First-principles data

| compound | system | method | remark | result |
|---|---|---|---|---|
| third intermediate in the aqueous cleavage of the Si-N bond of SiF3-NHSiF3 (a cluster model of silicon nitride) by acid hydrolysis with H3O⁺ | 3 further explicit waters, etchant at 1 mol/L, associative path; at this point: adduct | B3LYP-D4/C-PCM | - | Si–N(leaving group) distance 2.040 angstrom; internuclear separation R(Si–O) of the new bond 1.658 angstrom; entering group–reaction centre–leaving group bond angle 85 degrees |
| second intermediate minimum on the reaction profile for Si–N scission by H2F3⁻ in the water-solvated silicon nitride model cluster Si(NH2)(OH)2-NH2 | 3 further explicit waters, etchant at 1 mol/L, associative path; at this point: adduct | B3LYP-D4/C-PCM | - | Si–N(leaving group) distance 1.989 angstrom; internuclear separation R(Si–F) of the new bond 1.722 angstrom; entering group–reaction centre–leaving group bond angle 178 degrees |
| third intermediate in the aqueous cleavage of the Si-N bond of Si(NHSiH3)(NH2)2-NHSiH3 (a cluster model of silicon nitride) by H3PO4 with H3O⁺ | 3 further explicit waters, etchant at 1 mol/L, its parts already together, associative path; at this point: adduct | B3LYP-D4/C-PCM | - | Si–N(leaving group) distance 1.968 angstrom; internuclear separation R(Si–O) of the new bond 1.694 angstrom; entering group–reaction centre–leaving group bond angle 87 degrees |
| second transition state in the aqueous cleavage of the Si-N bond of Si(NH2)F2-NHSiH3 (a silicon nitride cluster model) by H3PO4 with H3O⁺ | 3 further explicit waters, etchant at 1 mol/L, its parts already together, associative path; at this point: H transfer | B3LYP-D4/C-PCM | - | Si–N(leaving group) distance 1.780 angstrom; imaginary frequency magnitude 883 1/cm |
| transition state 2 for Si-N bond breaking in the silicon nitride model cluster Si(NH2)2(OH)-NH2 by H3O⁺ in aqueous acid | 3 further explicit waters, etchant at 1 mol/L, associative path; at this point: H transfer | B3LYP-D4/C-PCM | - | Si–N(leaving group) distance 2.000 angstrom; imaginary frequency magnitude 295 1/cm |
| second TS of Si-N bond scission by the OH⁻ ion in aqueous solution (SiF3-N(SiH3)2 cluster model of silicon nitride) | 6 further explicit waters, etchant at 1 mol/L, associative path; at this point: Si-O forms | B3LYP-D4/C-PCM | - | Si–N(leaving group) distance 1.780 angstrom; imaginary frequency magnitude 90 1/cm; length of the partially formed Si-O bond 2.420 angstrom; angle θ between the incipient bond and the bond to the leaving group (LG) 176 degrees |
| second transition state for Si–N bond breaking in aqueous silicon nitride etching by H2O with the aid of NH3 (cluster model Si(NHSiH3)(NH2)2-NHSiH3) | 3 further explicit waters, etchant at 1 mol/L, associative path; at this point: 2 H transfers | B3LYP-D4/C-PCM | - | Si–N(leaving group) distance 1.782 angstrom; imaginary frequency magnitude 801 1/cm |
| second intermediate in the aqueous cleavage of the Si-N bond of SiF3-N(SiH3)2 (a cluster model of silicon nitride) by F⁻ | 2 further explicit waters, etchant at 1 mol/L, associative path; at this point: adduct | B3LYP-D4/C-PCM | - | Si–N(leaving group) distance 1.816 angstrom; internuclear separation R(Si–O) of the new bond 1.978 angstrom; entering group–reaction centre–leaving group bond angle 88 degrees |
| third transition state for Si–N bond cleavage by aqueous HF2⁻ in the silicon nitride cluster model Si(OH)3-NHSiH3 | 1 further explicit water, etchant at 1 mol/L, associative path; at this point: Si-N breaks | B3LYP-D4/C-PCM | - | Si–N(leaving group) distance 2.355 angstrom; imaginary frequency magnitude 175 1/cm |
| the gas-phase reaction Hf(CH3O)(MeCp)2(CH3) + cyclo[NHSiH2NHSiH2] → Hf(NHSiH2NHSiH2(cyclo[C(CH3)CHCHCHCH]))(CH3O)(MeCp)(CH3) | second reactant: a molecular model of a silazane ring of two Si; surface modeled: silicon nitride | ωB97X-D3(BJ) | a structure keeps a stray imaginary mode | R_Si–N (reacting bond in reactant 2) 1.73 angstrom; second-reactant Mayer bond order for the Si–N bond that undergoes reaction 1.05; Hirshfeld charge q(Si) at the reaction centre of the second reactant 0.42 e |
| sixth transition state in the aqueous cleavage of the Si-N bond of SiF3-NHSi(OH)3 (a cluster model of silicon nitride) by water (helped by H3PO4) | 3 further explicit waters, etchant at 1 mol/L, associative path; at this point: Si-O breaks | B3LYP-D4/C-PCM | - | Si–N(leaving group) distance 1.950 angstrom; imaginary frequency magnitude 33 1/cm |
| intermediate in the aqueous cleavage of the Si-N bond of Si(SiH3)3-NHSiH3 (a cluster model of silicon-rich nitride) by HF with H3O⁺ | 3 further explicit waters, etchant at 1 mol/L, its parts already together, associative path; at this point: adduct | B3LYP-D4/C-PCM | - | Si–N(leaving group) distance 2.190 angstrom; internuclear separation R(Si–F) of the new bond 1.844 angstrom; entering group–reaction centre–leaving group bond angle 180 degrees |
| the second intermediate in the aqueous cleavage of the Si-N bond of Si(NH2)(OH)2-N(SiH3)2 (a cluster model of silicon nitride) by HF2⁻ with NH4⁺ | 3 further explicit waters, etchant at 1 mol/L, its parts already together, associative path; at this point: adduct | B3LYP-D4/C-PCM | - | Si–N(leaving group) distance 1.841 angstrom |
| the product complex of the gas-phase ligand exchange Hf(N(CH3)2)4 + SiH(CH3)3 → HfH(N(CH3)2)3 + Si(CH3)3(N(CH3)2) | singlet | ωB97X-D3(BJ) | - | r_Si–N (bond formed during the reaction) 1.80 angstrom; bond order (Mayer) of the Si–N bond formed on going from reactants to products 0.83 |
| the second intermediate in the aqueous cleavage of the Si-N bond of Si(OH)F2-NHSiH3 (a cluster model of silicon nitride) by two HF | 3 further explicit waters, etchant at 1 mol/L, its parts already together, associative path; at this point: adduct | B3LYP-D4/C-PCM | - | Si–N(leaving group) distance 1.962 angstrom |
| second intermediate in the aqueous cleavage of the Si-N bond of Si(CH3)2(NH2)-NHSiH3 (a cluster model of SiCN) by HF with H3PO4 | 3 further explicit waters, etchant at 1 mol/L, its parts already together, associative path; at this point: adduct | B3LYP-D4/C-PCM | - | Si–N(leaving group) distance 2.004 angstrom; internuclear separation R(Si–F) of the new bond 1.676 angstrom; entering group–reaction centre–leaving group bond angle 84 degrees |